Calculated properties

Task: estimate the r2SCAN result for γ-zirconium monohydride.
Answer: ΔHf -0.49 eV atom⁻¹